Calculated properties

Calculations on CuAs2O6 (C2/m) with r2SCAN+U yield a mass per unit volume of 5.75 g/cm^3. Calculations on CuZn2AlS4 (I-42m) with DFT (r2SCAN) yield a mass per unit volume of 3.83 g/cm^3, an energy relative to the most stable decomposition products of 1 meV/atom and a cohesive energy Ec of 3.76 eV/atom. With DFT (r2SCAN), we obtain for LiCu5B12O24 (I-4) a mass per unit volume of 3.78 g/cm^3, an energy relative to the most stable decomposition products of 17 meV/atom, a cohesive energy Ec of 6.02 eV/atom and a DOS at the Fermi level of 0.26 per eV per atom. With DFT (r2SCAN), we obtain for Ca3Nb2O8 (R-3m) a mass per unit volume of 3.69 g/cm^3, an energy relative to the most stable decomposition products of 78 meV/atom and a cohesive energy Ec of 6.37 eV/atom. In experiments on Ca3Nb2O8 (phase not stated), the density is 4.23 g/cm³. With DFT (r2SCAN), we obtain for KCu4Sb2 (R-3m) a mass per unit volume of 6.17 g/cm^3, an energy relative to the most stable decomposition products of 6 meV/atom, a cohesive energy Ec of 3.24 eV/atom and a DOS at the Fermi level of 0.24 per eV per atom. Calculations on La3Cu4Ga4 (Immm) with DFT (r2SCAN) yield a mass per unit volume of 6.92 g/cm^3, an energy relative to the most stable decomposition products of 35 meV/atom, a cohesive energy Ec of 4.00 eV/atom and a DOS at the Fermi level of 0.80 per eV per atom. Calculations on Tl2ZrI6 (R-3) with r2SCAN+rVV10 yield a mass per unit volume of 5.78 g/cm^3, an energy relative to the most stable decomposition products of 17 meV/atom and a cohesive energy Ec of 3.09 eV/atom. Calculations on Cu2GaAlSe2S2 (C2) with r2SCAN+rVV10 yield a mass per unit volume of 4.67 g/cm^3, an energy relative to the most stable decomposition products of 29 meV/atom and a cohesive energy Ec of 4.06 eV/atom. With DFT (r2SCAN), we obtain for quadruple perovskite CaCu3Ru4O12 a mass per unit volume of 6.75 g/cm^3, an energy relative to the most stable decomposition products of 5 meV/atom, a cohesive energy Ec of 4.93 eV/atom and a DOS at the Fermi level of 0.31 per eV per atom. Calculations on Al8SbP7 (F-43m) with DFT (r2SCAN) yield a mass per unit volume of 2.68 g/cm^3, an energy relative to the most stable decomposition products of 42 meV/atom and a cohesive energy Ec of 4.09 eV/atom. With r2SCAN+U, we obtain for MgNi4O8 (R3m) a mass per unit volume of 4.85 g/cm^3 and an energy relative to the most stable decomposition products of 112 meV/atom. With DFT (r2SCAN), we obtain for Sr4IrZn3 (Pmm2) a mass per unit volume of 5.20 g/cm^3, an energy relative to the most stable decomposition products of 27 meV/atom, a cohesive energy Ec of 2.59 eV/atom and a DOS at the Fermi level of 0.62 per eV per atom.